La6GeSe3S2 (C2/m) by r2SCAN+rVV10 → avg. Bader vol. (La) 23.3 Å³, avg. Bader vol. (Ge) 34.4 Å³, avg. Bader vol. (Se) 33.2 Å³, avg. Bader vol. (S) 29.1 Å³
LaPd7Zn5 (Imm2) by r2SCAN meta-GGA → avg. Bader vol. (La) 19.7 Å³, avg. Bader vol. (Pd) 17.7 Å³, avg. Bader vol. (Zn) 12.1 Å³
Ca6Mg2In (P-3m1) by r2SCAN meta-GGA → avg. Bader vol. (Ca) 21.8 Å³, avg. Bader vol. (Mg) 59.4 Å³, avg. Bader vol. (In) 56.6 Å³
Al6CoSi2 (P-62m) by r2SCAN meta-GGA → avg. Bader vol. (Co) 29.9 Å³, avg. Bader vol. (Al) 8.3 Å³, avg. Bader vol. (Si) 28.2 Å³
Cs2O4Pa (I4/mmm) by r2SCAN meta-GGA → avg. Bader vol. (Cs) 34.7 Å³, avg. Bader vol. (Pa) 15.3 Å³, avg. Bader vol. (O) 16.2 Å³
InPZn (R-3m) by r2SCAN meta-GGA → avg. Bader vol. (Zn) 13.7 Å³, avg. Bader vol. (In) 25.4 Å³, avg. Bader vol. (P) 23.7 Å³
Ag2NSr4 (I4/mmm) by r2SCAN meta-GGA → avg. Bader vol. (Sr) 22.6 Å³, avg. Bader vol. (Ag) 51.9 Å³, avg. Bader vol. (N) 21.0 Å³
Na2Sn3Te6 (C2/m) by r2SCAN+rVV10 → avg. Bader vol. (Na) 10.2 Å³, avg. Bader vol. (Sn) 21.7 Å³, avg. Bader vol. (Te) 44.4 Å³